DFT results

crystal	space group	theory	remark	E_mix (ref. MgCd4O5 and MgHg4O5, both I4/m) [meV/atom]
ordered Mg0.2Cd0.4Hg0.4O	C2/m, No. 12	optPBE-vdW	doubtful: the cell and its end members may not have kept one structure	4.646
MgCdHg3O5	Cm	MACE-MPA-0 (machine-learned potential)	doubtful: the cell and its end members may not have kept one structure	12.51